DFT (r2SCAN) run on Ca6Au2N3Cl in P-3m1, No. 164 finished: average Bader volume per Ca atom = 13.1 Å³, average Bader volume per Au atom = 33.8 Å³, average Bader volume per N atom = 20.7 Å³, average Bader volume per Cl atom = 28.5 Å³
DFT (r2SCAN) run on ordered Mg0.2Zn0.8Ni in P4/mmm, No. 123 finished: average Bader volume per Mg atom = 5.4 Å³, average Bader volume per Ni atom = 13.9 Å³, average Bader volume per Zn atom = 11.2 Å³
DFT (r2SCAN) run on MoNiRh in Imm2, No. 44 finished: average Bader volume per Mo atom = 13.1 Å³, average Bader volume per Ni atom = 11.4 Å³, average Bader volume per Rh atom = 15.1 Å³
DFT (r2SCAN) run on SrAu2InGa in I-4m2, No. 119 finished: average Bader volume per Sr atom = 19.7 Å³, average Bader volume per Au atom = 28.6 Å³, average Bader volume per In atom = 21.0 Å³, average Bader volume per Ga atom = 18.7 Å³